Computed values

TASK predicts that an O vacancy with added N near the interface of amorphous Al2O3 on amorphous InGa3Zn2O8 (2.6 Å into the amorphous InGa3Zn2O8 from interface 1) (remark: one site in one model; the same calculation in HSE06 missed its lab check) has a trap energy ET − EV for the +1/-1 transition, with respect to the a-InGa₃Zn₂O₈ valence band of 1.31 eV.

TASK predicts that substitutional W on an Ga site near the amorphous HfO₂/amorphous InGa₃Zn₂O₈ interface (in the amorphous InGa₃Zn₂O₈, 4.0 Å away from interface 1) (remark: one site in one model; the glass itself may hold the carrier; includes a wider rearrangement of the stack; the same calculation in HSE06 missed its lab check) has a trap energy ET − EV for the +3/+2 transition, with respect to the a-InGa₃Zn₂O₈ valence band of 2.41 eV.